Computed values

compound  symmetry  case  theory  remark  result
2H-moly disulfide  P63/mmc  V(Mo) (q = 0), S-rich environment, 24 atoms per supercell  rev-vdW-DF2  -  energy of formation 3.61 eV
AlAs3In5NPSb  P1  -  DFT-PBEsol  doubtful: it includes the strain energy of another functional's geometry  formation energy per atom -0.12 eV per atom
C2HfTa  R-3m  -  PET-OMAD-S (machine-learned potential)  -  atomic volume 11.5 Å3/atom
GeMg2O6Sn  R3  -  PBE+D3(BJ)  -  theoretical max. energy gap near EF 2.277 eV; theoretical energy separation between the highest filled and lowest empty states 2.277 eV
WSSe  R3m  sheet, 2 layers  PBE+D3(BJ)  -  hole conductivity effective mass (directional harmonic mean) 0.987 m0
anti-NiAs-type niobium(III) nitride(10-10) slab  -  5.1 Å slab  DFT-PBE  doubtful: it includes the strain energy of another functional's geometry  γ_surf 2.25 J m⁻²
CdZnTe2  P3m1  (11-20) surface, 6.6 Å film  DFT (LDA)  doubtful: it includes the strain energy of another functional's geometry  γ_surf 0.34 J m⁻²
BaCu2Se2  I4/mmm  Cl(Se), 1 in every 10 substituted  PBE+D3  doubtful: it includes the strain energy of another functional's geometry  substitution energy 0.41 eV
CdPd11Au6In6Sn6  P31m  -  DFT (r2SCAN)  -  cell parameter a 7.759 Å; c-axis length 11.31 Å
strontium dihydride  -  slab model of the (111) surface, ~10 Å thick, outermost H replaced by Br  hybrid DFT (HSE06)  -  theoretical direct band gap 4.434 eV
SnGe  F-43m  (110) surface, 8.6 Å film, hydrogen-capped  DFT-PBEsol  -  surface formation energy with respect to the bulk and H2 molecules 0.435 J m⁻²
GdGe2Y(010) slab  Amm2  4.3 Å slab  DFT-PBEsol  -  WF 3.75 eV
Ni2P2Y(100) slab  I4/mmm  3.8 Å slab  DFT-PBEsol  -  γ_surf 1.74 J m⁻²
Ge2Si3  C2/m  (001) surface, 16.0 Å film, hydrogen-capped  DFT-PBEsol  -  IP 4.58 eV
Au3La(0001) slab  P63/mmc  7.1 Å slab  DFT-PBEsol  doubtful  mean density of states in a window of roughly ±0.2 eV centred on EF 0.333 states/eV per atom
ordered HgS0.5Se0.5  P3m1  -  DFT-PBEsol  -  atomic volume 27.1 Å3/atom
CoPtSi4  C2/m  -  DFT-PBE  -  atomic volume 14.5 Å3/atom
ordered Sn0.5Si0.5O2  I41/a  -  DFT-PBE  -  crystallographic density Dx 5.755 g/cm^3; avg. NN distance rNN 1.742 Å; cell parameter a 4.710 Å; c-axis length 10.97 Å; average nearest-neighbor distance around Si (CN = 4) 1.670 Å
InGaZnO4  R3m  (11-20) surface, 6.6 Å film  DFT (LDA)  -  γ_surf 1.29 J m⁻²
AsSbSeTe2  R3m  two-dimensional structure, layer count 2  DFT (LDA)  -  IP 5.03 eV
NiO6Ti3  R3  N(O) (site 1 of 2), doped with 16.7% nitrogen  DFT-PBEsol  -  total spin magnetic moment of the cell 1 μ_B; maximum local spin moment 0.964 μ_B
HfMgN2(110) slab  I-42d  6.9 Å slab  PET-OMat-S (machine-learned potential)  -  γ_surf 1.77 J m⁻²
PVC2  -  sheet  DFT (r2SCAN)  doubtful  E_vac − E_CBM 6.12 eV
S2Se2TiZr  P3m1  -  PBE+D3(BJ)  -  cell parameter a 3.563 Å; c-axis length 11.59 Å